Calculated properties

[r2SCAN] MgHg2Se3 [Cmc21]: formation enthalpy = -0.65 eV per atom
[HSE06] NaAgCdSnS₄ [I4̄, no. 82] (remark: doubtful: it includes the strain energy of another functional's geometry): formation enthalpy = -0.67 eV per atom
[MACE-MPA-0 (machine-learned potential)] AlNb₂Mo₃ [Cmmm, no. 65]: formation enthalpy = -0.07 eV per atom
[r2SCAN] IrNiSn₄ [P4/mmm, no. 123]: formation enthalpy = -0.22 eV per atom
[r²SCAN+SOC] Sr₃Zn₃BiAs₂H₃ [R3, no. 146]: formation enthalpy = -0.76 eV per atom
[LDA] Cd4S2SeTe [P3m1] (remark: doubtful: it includes the strain energy of another functional's geometry): formation enthalpy = -0.52 eV per atom
[PET-OMAD-S (machine-learned potential)] GaBAl₄N₆ [Cm, no. 8]: formation enthalpy = -1.18 eV per atom
[r2SCAN] Ti₂S₃Te [P3m1, no. 156] (remark: doubtful: it includes the strain energy of another functional's geometry): formation enthalpy = -1.34 eV per atom
[MACE-MPA-0 (machine-learned potential)] InGa₃PSb₃ [Cm, no. 8]: formation enthalpy = 0.03 eV per atom
[PET-MAD-S 1.6+D3(BJ) (machine-learned potential)] ScInS₃ [P2₁/m, no. 11]: formation enthalpy = -1.54 eV per atom
[r2SCAN] Mg₃Zn₂S₅ [I4̄m2, no. 119]: formation enthalpy = -1.38 eV per atom
[r2SCAN] Zn₄HgSeTe₄ [I4̄, no. 82]: formation enthalpy = -0.53 eV per atom